[rev-vdW-DF2//r2SCAN+rVV10] Hf(OiPr)4 adsorbed on amorphous SiO2 with 2.1 OSiMe3 and 2.1 OH per nm², coverage 0.69 per nm², intact (remark: not checked against measurements; one small patch, and a learned potential made the glass; counts from the monomer, though the vapour can be largely dimers; the surface is metastable, as it has a lower form; at best metastable, as a reacted form is lower in r2SCAN+rVV10): Ead (negative values indicate attraction to the surface) = -0.74 eV
[HSE06-D3//r2SCAN+rVV10] pyridine adsorbed on Si(110), with one H on each top Si atom, coverage 0.80 per nm², intact (remark: not checked against measurements): Ead (negative values indicate attraction to the surface) = -0.43 eV
[RPBE-D3//r2SCAN+rVV10] BuNH2 adsorbed on amorphous HfO2 with 6.7 OH per nm², coverage 0.84 per nm², intact (remark: not checked against measurements; one small patch, and a learned potential made the glass): Ead (negative values indicate attraction to the surface) = -1.38 eV
[HSE06-D3//r2SCAN+rVV10] NMe3 adsorbed on hydroxylated α-Al2O3(0001), with 15.3 bridging OH per nm², coverage 0.73 per nm², intact (remark: not checked against measurements): Ead (negative values indicate attraction to the surface) = -0.67 eV
[rev-vdW-DF2] SiCl(CH3)3/Ru(0001) adsorption system (remark: this method missed its lab check): adsorption energy, with more negative values meaning stronger binding = -0.70 eV, reaction energy of formation from gaseous CH4, SiH4, HCl and H2 = -1.05 eV
[r2SCAN+rVV10] SiHCl3 on β-Si3N4(0001) with surface coverages of 6.0 OH/nm² and 6.0 NH/nm², coverage 0.67 per nm², intact (remark: not checked against measurements; the surface is metastable, as it has a lower form): Ead (negative values indicate attraction to the surface) = -0.47 eV